1. YSc2N3 [P-3m1], -2.4% biaxial strain in the (0001) plane: GGA-PBE lowest zone-center optical phonon frequency (negative if imaginary) 150.1 cm⁻¹